Simulation summary

The (100) surface of Fe7Al12 (P-1) was studied in DFT-PBEsol, where its surface energy σ equals 1.95 J m-2.
Within DFT-r2SCAN, the (110) surface of CaTi2O4 (Cmcm) is found to have a surface energy σ of 1.37 J m-2.
Within DFT-r2SCAN, the (010) surface of Nd2Al3Si (Pmm2) is found to have a surface energy σ of 1.33 J m-2.
The (100) surface of Cu2HgSnTe3Se (Cm) was studied in DFT-r2SCAN, where its surface energy σ equals 0.33 J m-2.
The (110) surface of B2 FeCo (Pm-3m) was studied in DFT-r2SCAN, where its surface energy σ equals 2.67 J m-2.
Within DFT-r2SCAN, the (1 0 0) surface of cubic perovskite PbTiO₃ is found to have a surface energy σ of 0.76 J m-2.
Within DFT-r2SCAN, the (1 0 5) surface of Fe₅GaAl₄ (P4/mmm) is found to have a surface energy σ of 1.56 J m-2.
The (1 1 0) surface of Ca₂MnF₆ (P4₂/mnm) was studied in r2SCAN+U, where its surface energy σ equals 0.56 J m-2.